DFT results

H segregated to the coincidence interface between Ru(0001) and N-terminated TaN(0001) in the WC structure, solute replacing Ru, d = 2.0 Å from the interface plane, solute density 1/1.01 nm⁻², coincidence cell 16:13, twist 13.9°, ε(TaN) = 2.2%, 2.2%
functional: r2SCAN
remark: not checked against measurements; an idealized interface, with no sites tried inside the TaN; the solute relaxes over 1 Å off that site
segregation energy relative to an interstitial site in bulk Ru (negative = favorable segregation): 0.07 eV

B at the Σ7 (21-30)[0001] symmetric tilt grain boundary in hcp Ru, one solute atom per 0.61 nm²
functional: RPBE
remark: the same calculation in r2SCAN missed its lab check
impurity segregation energy at the preferred site with respect to an interstitial position in bulk Ru (negative = exothermic): -1.76 eV

O at the Ru/TiN coincidence phase boundary, (0001) plane of Ru against the N-terminated (111) plane of TiN, 1.01 nm² of interface per solute atom, surface cell ratio 16:13, relative rotation 13.9°, residual TiN strain 0.3% / 0.3%
functional: r2SCAN
remark: not checked against measurements; an idealized interface, with no sites tried inside the TiN
impurity segregation energy at the preferred site with respect to an interstitial position in bulk Ru (negative = exothermic): -2.00 eV